compound, symmetry, case, theory, remark, result, experiment
SnMgCu₂Te₄, I4̄2m, -, HSE06, -, calculated minimum direct energy gap 0.93 eV; calculated Eg^SOC 0.71 eV, -
Ba2Fe2GeO7, P212121, -, r²SCAN+U, -, E_form of the lowest-energy stoichiometric antisite pair 0.06 eV, -
Rh₂AcGe, Cmcm, -, r²SCAN, -, atomic volume 20.6 A^3/atom, -
Ta₂La₃N₆, I4/mmm, -, r²SCAN, -, ρ 8.57 g/cc; ΔE vs. competing phases -148 meV atom⁻¹; cohesive energy 6.76 eV atom⁻¹; DOS at the Fermi level 0.16 per eV per atom, -
Li3Ir, P-6m2, (0001) surface, r²SCAN+rVV10, -, specific surface energy 0.64 J/m², -
NbTaNa₂Te₄, P6̄m2, -, HSE06, -, calculated energy band gap 0.76 eV, -
SnPd₂Ba(110) slab, Pnma, -, r²SCAN, -, specific surface energy 0.79 J/m², -
Li3Ti3Mo4Si4N16, P-3m1, -, r²SCAN, -, total magnetic moment per atom 0.00 μ_B/atom, -
Hg₆GeS₈, P4̄2m, -, r²SCAN+rVV10, -, ρ 6.76 g/cc; ΔE vs. competing phases 34 meV atom⁻¹; cohesive energy 2.45 eV atom⁻¹, -
BiGa₂CaBa₄, I4/mcm, -, r²SCAN, -, maximum local magnetic moment 0.14 μB; μ0M 0.04 T; absolute DOS spin polarization at EF 98 %, -
Ba₄Ge₃Bi, Amm2, -, r²SCAN+rVV10, the magnetic order is undecided, total magnetic moment per atom 0.07 μ_B/atom, -
manganese tantalate, P4₂/mnm, -, r²SCAN+U, -, total magnetic moment per atom 0.00 μ_B/atom, -
HfMgRb₂O₂F₄, P4/mmm, -, a fit to the RPA's screening (on r²SCAN's bands), -, inverse screening length μ 1.42 Å⁻¹, -
Cu₃AgI₄, P4̄3m, hydrogen interstitial (Hᵢ), "r²SCAN, against HSE06's band edges", -, "donor ionization energy ΔED from the conduction band edge 2.42 eV; acceptor level above the VBM 1.11 eV; ionization energy of the deepest defect level, measured from the nearer band edge 1.11 eV; H⁺ interstitial formation energy at the valence band edge 1.39 eV", -
Zn₁₅Sr₈SiP₁₆(0001) slab, P3m1, -, r²SCAN, -, specific surface energy 0.47 J/m², -
α-silver gallium oxide, R3̄m, -, HSE06, -, calculated energy band gap 2.02 eV, "band gap = 2.38 eV (α, delafossite)"
chalcopyrite CuBSe2, I-42d, -, HSE06, -, calculated minimum direct energy gap 2.38 eV; ρ 5.68 g/cc; ΔE vs. competing phases -8 meV atom⁻¹, -
Cu₃Ba₄O₇, P4₂/mmc, -, r²SCAN+U, -, total magnetic moment per atom 0.00 μ_B/atom, -
HfCu₆O₈, Fm3̄m, -, r²SCAN+U, -, maximum local magnetic moment 0.62 μB; μ0M 0.00 T; FM stabilisation energy against the most favourable competing order -52 meV per magnetic atom, -
Al₂NiSc(010) slab, Cmcm, -, r²SCAN, "on (010), next to Al and Sc", r²SCAN co-adsorption energy of adjacent CH₄ fragments -0.58 eV, -
AlPtCa(101) slab, Pnma, -, r²SCAN, -, electron work function 2.83 eV, -
VPd₂O₆, P4₂/mnm, -, r²SCAN, -, calculated minimum direct energy gap 0.28 eV, -
MgK₂H₄(013) slab, Pnma, -, r²SCAN, -, specific surface energy 0.24 J/m², -
Mn2Al3, P4132, -, r²SCAN, -, shear modulus 62 GPa; tensile modulus 149 GPa, -
Ca₅Ba₃Na₂B₆N₁₂, P1̄, -, TASK, -, calculated difference between the minimum direct gap and the fundamental gap with the TASK functional 0.09 eV, -
Be₂Cu₃B₃Te₈, P222₁, -, r²SCAN+rVV10, -, heat of formation -0.02 eV atom⁻¹, -
W₂Nb₃Si₃C(101̄) slab, C2/m, -, r²SCAN+rVV10, -, electron work function 4.48 eV, -
BiLi₇S₂, Pnma, -, r²SCAN+rVV10, -, atomic volume 16.8 A^3/atom, -
NaMg15Zn16HTe31, Cm, -, HSEsol, -, ρ 4.61 g/cc, -
HfCoSm₂O₆, P2₁/c, "neutral oxygen vacancy defect (Vac(O)), O-rich conditions", r²SCAN+U+rVV10, -, energy of formation 6.65 eV, -
Ta₂HfGeC₂, P6₃/mmc, -, r²SCAN, -, heat of formation -0.72 eV atom⁻¹, -
Hf₅Hg₄N₄, R3̄m, -, r²SCAN, -, bulk modulus K 119 GPa, -